| Crystal | Case | Method | Remark | Result |
|---|---|---|---|---|
| amorphous InGaZnO$_4$ slab bearing 6.9 OH per square nanometer of surface | band of the O-H stretch of hydrogen-bonded OH bonded to Ga and In (the lower in wavenumber of 2 such; one mode per cell) at the reacting site before the step O-H* + O-SiH2(NEt2)* → (O)2SiH2* + HNEt2 (earlier: SiH2(NEt2)2 binds at O-H and loses NEt2 as HNEt2), 1.2 nm² per periodic cell | PBEsol | one small patch, and a learned potential made the glass | mean length of the stretching bonds 1.010 Å |
| α-cristobalite SiO$_2$(101) surface with 4.9 single silanol groups per nm² | band of the antisymmetric C-H stretch of CH3 bonded to Si (6 modes per cell) at the reacting site before the step O-SiMe3* + AlMe2(OiPr) → O-AlMe(OiPr)* + SiMe4 (earlier: SiMe3(NMe2) binds at O-H and loses NMe2 as HNMe2), 1.6 nm² per periodic cell | r2SCAN+rVV10 | - | mean length of the stretching bonds 1.095 Å; Cartesian force constant between the bond's two atoms (along the bond) 30.0 eV/Å² |
| β-Si$_3$N$_4$(0001) with NH$_2$ and NH coverages of 6.0 and 6.0 nm⁻² | band of the antisymmetric C-H stretch of CH3 bonded to C (12 modes per cell) at the reacting site after the step N-H* + Mo(NtBu)2(NMe2)2 → N-Mo(NtBu)2(NMe2)* + HNMe2, 1.5 nm² per periodic cell | r2SCAN+rVV10 | the product may have lower forms | mean length of the stretching bonds 1.093 Å; Cartesian force constant between the bond's two atoms (along the bond) 29.7 eV/Å² |
| Ru(0001), with a quarter layer of O in hcp hollows (2×2) | band of the W-O stretch of O bonded to Ru and W (one mode per cell) at the reacting site after the step WF6 → WF5* + F*, 1.0 nm² cell | r2SCAN+rVV10 | the product may have lower forms | mean length of the stretching bonds 1.768 Å; Cartesian force constant between the bond's two atoms (along the bond) 33.0 eV/Å² |